DFT results

- a shorted capacitor of polar (Pca21) ZrO2 (001) between Ta(110) electrodes, 8 cation planes thick, bcc Ta strained to fit the film, abrupt single-domain model, polarization counted from cubic fluorite, at the interface that the polarization points toward: r2SCAN+rVV10 (remark: not checked against measurements) areal number density of film O to electrode Ta contacts 10.0 per nm², d_min(O_film–Ta_electrode) 2.04 angstrom, ⟨d⟩ of O(film)–Ta(electrode) contacts 2.15 angstrom, areal number density of film Zr to electrode Ta contacts 30.0 per nm², d_min(Zr_film–Ta_electrode) 2.84 angstrom, ⟨d⟩ of Zr(film)–Ta(electrode) contacts 3.36 angstrom